First-principles data

pristine (110) facet of rutile-phase SnO₂, etch step Br2(g) → Br (on 1 O) + Br (on 1 Sn) (Br2 breaking its Br-Br bond), 1.29 nm² surface cell
functional: r²SCAN+rVV10
remark: may be too low, as electrons may enter the slab's coarsely sampled conduction band; sensitive to the slab's thickness; charges from the smooth valence density
net Bader charge on the Sn atom involved in the reaction at the transition state: 2.42 e
net Bader charge on the O atom involved in the reaction at the transition state: -1.00 e